Q: What does r²SCAN with HSE06's shift give for amorphous Ge32Se39Te29 (remark: a learned potential made the glass)?
A: The n(1550 nm) is 3.130.

Task: estimate the r²SCAN with HSE06's shift result for a-Ge₄₇In₁₉Se₃₄ (remark: a learned potential made the glass).
Answer: n(1550 nm) 4.093